According to HSE06 ΔSCF, the mean line of the regular Si atoms inside the amorphous SiO2 in a stack of SiO2 on Si(001) under 1.5% biaxial tension (remark: one small model of the interface; the frozen core made Si's shifts 12% too large in test molecules; includes this model's interface dipole) has a Si 2p XPS peak shift towards higher binding energy from the average position inside the elemental silicon of 4.20 eV. At the GGA-PBEsol level, perovskite-phase CaTiO3 ((001) film clamped to the lattice of SrMoO3, space group Pmn21, pseudocubic axes a ≤ b, single domain at 0 K and fixed strain) (remark: the same calculation in r2SCAN+rVV10 missed its lab check; the cell is polar, so this may be a frozen ferroelectric's response; r2SCAN+rVV10 overestimates undoped CaTiO3's permittivity) shows an out-of-plane differential permittivity averaged over fields from −1 to +1 MV/cm of 47.0, an induced polarization along the film normal at E = 1 MV/cm of 4.07 μC cm⁻² and a volumetric energy storage density (ESD) at 1 MV/cm applied across the film thickness of 2.03 J/cm³. According to PBEsol on r2SCAN geometries, P on Ta's site in amorphous Ta2N (mean over sites) (remark: not checked against measurements; a learned potential made the glass; only 2 sites gave a value; sites were chosen for an easy hop of the host's atom) has a migration barrier into a neighboring Ta vacancy of 0.60 eV. At the transition-state theory on optB88-vdW//r2SCAN+rVV10 level, the reaction MoCl5 → MoCl4* + Cl* at a full inhibitor layer of acetylacetone (enol) (bound by Hacac → C5H7O2* + ½ H2; 2.7 per nm²) on clean tungsten (110) surface (1.48 nm² cell, gas at 10 Pa) (remark: not checked against measurements; an unconfirmed saddle; other bonds change too; the inhibitors move aside, over an unknown barrier; with estimated vibrations) shows a log10 of the rate constant from the adsorbed state in s⁻¹ at 400 °C of 7.7. According to rev-vdW-DF2, CH3CO* → CH2CO* + H* on Ir(111) already carrying 7.8 × 10¹⁴ CO/cm² (1.03 nm² cell) (remark: this method missed its lab check on clean surfaces' barriers; the layer rearranges into a higher form than its reference, and a lower one may exist) has an Ea from the adsorbed reactant of 1.28 eV, a transition-state energy relative to the separately adsorbed products of 0.66 eV and a difference in gas-referenced transition-state energy between the covered and clean surfaces (covered − clean) of 0.77 eV. According to r2SCAN ΔSCF on r2SCAN+rVV10 geometries, a surface Ni atom (bonded to 5 Si, and to N of the adsorbate; 1.7 Å below the adsorbate-free surface's top heavy atom) beside reacted NO (split into N (on Ni and Si) and O (on Si)) on clean NiSi(010) surface (indexed in Pnma with b as the shortest axis) (coverage 0.89 per nm²) (remark: its lab check passed, but had no case like this; the thin slab distorts; the surface is metastable, as it has a lower form; other products may be lower) has a Ni 2p3/2 core-level shift with respect to the substrate line of -0.50 eV, an initial-state Ni 2p3/2 chemical shift referenced to the substrate signal of -0.46 eV and a Ni 2p3/2 final-state shift vs. the substrate line of -0.04 eV. At the HSE06-D3(BJ)//r2SCAN+rVV10 level, the reaction N-SiH2Cl* + NH2 → N-SiHCl* + NH3 (hydrogen abstraction by a radical; following N-H* + SiH2Cl2 → N-SiH2Cl* + HCl; the grafted Si is bonded to one NH of the surface) on (0001)-oriented beta-Si3N4 with surface concentrations of 6.0 NH2/nm2 and 6.0 NH/nm2 (1.50 nm² cell) (remark: not checked against measurements) shows an overall reaction energy ΔE (isolated reactants → isolated products) of -0.90 eV, a net energy change for adsorption plus surface reaction, starting from separated reactants and excluding product desorption of -1.12 eV and an energy cost of releasing the product molecule from the surface into the gas phase of 0.23 eV. At the B2GP-PLYP-D3(BJ)//ωB97X-D3(BJ) level, WF2(NH2)⁻ formation by electron attachment to gas-phase WF3(NH2) with loss of a neutral fluorine atom (remark: not checked against measurements; spin-contaminated) shows a thermochemical threshold at 0 K of 4.48 eV. According to transition-state theory on ωB97M-V//r2SCAN+rVV10, SnCl4 adsorbed on dehydrated amorphous SiO2 with 1.4 free OH groups per nm² and strained, exposed Si atoms (1.45 nm² cell) (remark: not checked against measurements; one patch of a glass that a learned potential made; the slab has a lower form) has an Ea(molecular desorption, 250 °C) in the Arrhenius rate law of 0.79 eV, a log10 of the molecular desorption rate constant in s⁻¹ at 150 °C of 7.5, a log10 of the molecular desorption rate constant in s⁻¹ at 250 °C of 9.3, a log10 of the molecular desorption rate constant in s⁻¹ at 350 °C of 10.5 and a log10 of the molecular desorption rate constant in s⁻¹ at 450 °C of 11.4. According to optB86b-vdW, anti-aligned bilayer SnSe2 under interlayer sliding (initial stacking AbC AcB, final stacking AbC BaC) (under a vertical pressure of 1 GPa, sites lettered from the bottom, anions in capitals) (remark: not checked against measurements) has a lattice const. (fixed to the 1L value) of 3.831 Å, a change in the vacuum-to-vacuum electric potential difference, top minus bottom of -74.9 mV, a switchable 2D sheet polarization (half the size of the change in dipole per area normal to the plane) of 0.331 pC/m, a single-layer 2D elastic constant C11 of 62.9 N/m and a single-layer 2D elastic constant C12 of 15.0 N/m. According to r2SCAN+rVV10, a surface Mo atom (bonded to 10 Mo, and to C of the adsorbate; level with the adsorbate-free surface's top heavy atom; one of 4 alike) beside the adsorbed product of the step AlMe2* → AlMe* + Me* (earlier: AlMe3 monomer dissociates at its bond to Me) on adsorbate-free Mo(110) (coverage 0.89 per nm²) (remark: the product may have lower forms) has a minimum Mo–Mo bond length of 2.65 Å, a length of the longest molybdenum–molybdenum bond of 3.17 Å and an interatomic distance of the Mo-C bond (substrate to adsorbate) of 2.36 Å. At the HSE06 on r2SCAN+rVV10 geometries level, tetragonal (P42/nmc) HfO2:Sc,F with Sc at a cation-site fraction of 12.5% and F at an anion-site fraction of 6.25% (stress-free, one quasi-random Hf28Sc4O60F4 cell) (remark: not checked against measurements; the tetragonal cell is distorted, and is tetragonal only on average) shows an energy of the highest filled state with respect to the polar Pca2_1 phase's, with the anions as the alignment reference of -0.02 eV and a conduction-band offset relative to the polar Pca21 phase (anion-aligned) of 0.01 eV. According to harmonic transition-state theory on rev-vdW-DF2, the elementary step CH2CO* + * → CH2* + CO* on Si-terminated CoSi2(111) (remark: this method missed its lab check on barriers) has a base-10 logarithm of the forward reaction rate constant in s⁻¹ at 200 °C of 2.2, a base-10 logarithm of the forward reaction rate constant in s⁻¹ at 300 °C of 4.3, a base-10 logarithm of the forward reaction rate constant in s⁻¹ at 400 °C of 5.7, a log10 of the reverse rate constant in s⁻¹ at 300 °C, per site at unit coverages of 1.5 and a log10 of the reaction probability per incident gas molecule at 300 °C of -0.1. At the r2SCAN molecular dynamics level, the recoil ejection of Si from the surface of bare Si(100), with buckled dimers (p(2×2)) (kick along the outward normal to the Si atom, which has 4 Si-Si bonds to the surface and lies 1.46 Å below the highest atom, 1.18 nm² cell at 0 K, one trajectory after a recoil of 10.49 eV) shows a magnetization integrated over the atomic spheres of the Si at 58.78 fs of 0.18 Bohr magnetons, a magnetization integrated over the atomic spheres of the Si at 72.53 fs of 0.42 Bohr magnetons, a magnetization integrated over the atomic spheres of the Si at 89.35 fs of 0.50 Bohr magnetons and a magnetization integrated over the atomic spheres of the Si at 109.74 fs of 0.55 Bohr magnetons. According to r²SCAN, Be on Al's site next to a vacancy of Al in alpha-Al2O3 (space group R-3c) (in the lowest form on its migration path) (remark: the pair may not be bound; a rival form or path lies close; not checked against measurements) has a lowest of the three principal elastic dipole components, charge -4, Fermi level pinned to the VBM (positive = lattice dilation) of -3.6 eV, a middle eigenvalue of the elastic dipole tensor, charge state -4, EF at the valence band maximum (positive for lattice expansion) of 16.4 eV and a highest elastic dipole principal value for the defect with charge -4, Fermi level at the top of the valence band (expansion positive) of 21.0 eV. At the B3LYP-D4/C-PCM level, the fourth transition state in the aqueous cleavage of the Si-Sn bond of SiF3-SnH3 (a cluster model of SiGeSn) by OH⁻ (3 further explicit waters, etchant at 1 mol/L, associative path; at this point: H transfer) shows a Si–Sn(leaving group) distance of 4.713 Å and an imaginary-mode frequency νi (magnitude) of 398 1/cm. According to PBE0-D3(BJ)/SMD//B3LYP-D4, the aqueous reaction Si(NH2)2F-NHSiH3 + H2F3⁻ (Si–N scission, SiN_x cluster model) (3 further explicit waters, etchant at 1 mol/L, associative path) (remark: this method missed its lab check; probably overstates the barrier, as another protonated group would leave first; ωB97M-V's Si-N barriers are far below those from measured etch rates) has a Gibbs free energy of activation ΔG‡ at 25 °C for the greatest climb from the reactants or any previously reached minimum of 42.8 kJ mol⁻¹ and a log₁₀(k_TST/s⁻¹) per bond (25 °C, [etchant] = 1 M) of 5.3. According to HSE06-D3(BJ) on r2SCAN+rVV10 geometries, a parallel MoSe2 bilayer at 50% of the in-plane displacement from AbA BcB to AbA CaC (under a vertical pressure of 2 GPa, sites lettered from the bottom, anions in capitals) (remark: not checked against measurements; sensitive to the layer spacing, which this method didn't relax) has a relative stacking enthalpy (AbA BcB set to zero) of 43.00 meV per unit cell. According to r2SCAN+rVV10, the reaction [C2H6N]* + Ru(dmbd)(CO)3 → [C2H6N]Ru(dmbd)(CO)2* + CO (Ru(dmbd)(CO)3 = tricarbonyl(2,3-dimethylbutadiene)ruthenium) at a full inhibitor layer of bis(dimethylamino)dimethylsilane (bound by SiMe2(NMe2)2 → SiC4H12N* + C2H6N*; 1.1 per nm²), less one molecule per cell, on clean TiN (100) facet (1.78 nm² cell) (remark: not checked against measurements; a lower path may exist; from a constrained structure, not a true saddle) has a ΔETS (vs. separated reactants) of 1.42 eV and a barrier height measured from the adsorbed state of 3.11 eV. According to RPBE//rev-vdW-DF2, the dechlorination step TiCpCl3* + AlCl3* → TiCpCl2* + AlCl4* on the Al termination of Al3Ti(110) (remark: this method puts whole depositions too far uphill) has a reaction energy E_rxn, non-interacting separate adsorbates of 0.05 eV. According to r2SCAN on r2SCAN+rVV10 geometries, an F atom (bonded to Ga of the surface; accepting an H bond from O) of reacted NF3 (split into FNO (with O from the slab, with no bond to the surface), F (on Ga and Zn) and F (on Ga)) on amorphous InGaZnO4 with 6.9 OH per nm² (coverage 0.86 per nm²) (remark: one small patch, and a learned potential made the glass; the surface is metastable, as it has a lower form; other products may be lower) has a ground-state Bader charge of F of -0.76 e, a QTAIM charge of F in the presence of the core hole, including the hole's charge of 0.01 e and a Bader electrons gained by the adsorbate upon core-hole creation (overestimates the charge transfer) of 0.25. At the rev-vdW-DF2 level, O2 on Se's site in free-standing monolayer PdSe2 (pentagonal) (remark: not checked against measurements) shows an E_f(q = 0), O2 gas and solid Se references of -0.75 eV. According to r2SCAN-D4//ωB97X-D3(BJ), the gas-phase dissociative ionization e⁻ + GaMe(SiMe3) → GaMe⁺ + SiMe3 + 2 e⁻ (remark: not checked against measurements) has a thermochemical threshold at 0 K of 9.02 eV. At the PBE0-D3(BJ) level, the gas-phase reaction Pd(EtCp)2 → Pd(EtCp) + EtCp (remark: not checked against measurements; a ground state's spin is unsure) shows a bond dissociation enthalpy at 298 K of 244.3 kJ mol⁻¹ and a ΔS_rxn at 298 K and 1 bar of 200 J/(mol K).